- HfTh2O6 in Pbcn: DFT-HSE06 calculated band gap 6.46 eV
- SnNi3O5 in Cm: r2SCAN+U+rVV10 calculated band gap 1.99 eV
- dicalcium silicate (Ca2SiO4) in Pbam: DD-RSH-CAM calculated band gap 6.79 eV
- TaY2O5 in P-1: DFT-r2SCAN calculated band gap 0.75 eV
- Mg8GeSi3O16 in Pm: G0W0 with spin-orbit coupling calculated band gap 7.90 eV
- RuLi5O4 in C2/m: DFT-HSE06 calculated band gap 3.01 eV
- Ni2NbHf in R3m: DFT-r2SCAN calculated band gap 0.00 eV
- Sr2BC5 in C2: DFT-HSE06 calculated band gap 0.00 eV
- InPbTe in R-3m: HSE06 with spin-orbit coupling calculated band gap 0.00 eV
- MgPtMoO6 in P-1: r2SCAN+rVV10 calculated band gap 0.75 eV
- Co2NbAs3 in P-6m2, no spin: r2SCAN+rVV10 calculated band gap 0.00 eV
- Bi2BaO6 in P-31m: DFT-HSE06 calculated band gap 2.81 eV; vs experiment: band gap = 1.93 eV (PbSb2O6 type)